the CH₂C + O → CHC + OH reaction with all species adsorbed on Ru(10-11) was studied in harmonic transition-state theory on rev-vdW-DF2 (remark: this method missed its lab check on barriers), where its log10 of the forward rate constant in s⁻¹ (200 °C, per site at unit coverages) equals 0.7, its log10 of the forward rate constant in s⁻¹ (300 °C, per site at unit coverages) equals 2.9, its log10 of the forward rate constant in s⁻¹ (400 °C, per site at unit coverages) equals 4.4 and its log10 of the backward rate constant in s⁻¹ (300 °C, per site at unit coverages) equals 4.9. Within harmonic transition-state theory on RPBE//rev-vdW-DF2, the reaction C2H2* → CHC* + H* on Mo(110) is found to have a log10 of the forward rate constant in s⁻¹ (200 °C) of 3.0, a log10 of the forward rate constant in s⁻¹ (300 °C) of 4.9, a log10 of the forward rate constant in s⁻¹ (400 °C) of 6.2, a log10 of the backward rate constant in s⁻¹ (300 °C, per site at unit coverages) of 4.1 and a log10 of the reaction probability per collision from the gas (300 °C) of 0.0. CH₃NH* dissociation into CH₃* and NH* on Ir(111) was studied in harmonic transition-state theory on optB88-vdW//rev-vdW-DF2 (remark: the same calculation in rev-vdW-DF2 missed its lab check on barriers), where its log10 of the forward rate constant in s⁻¹ (200 °C) equals -4.3, its log10 of the forward rate constant in s⁻¹ (300 °C) equals -1.2, its log10 of the forward rate constant in s⁻¹ (400 °C) equals 1.0 and its log10 of the backward rate constant in s⁻¹ (300 °C, per site at unit coverages) equals -5.3.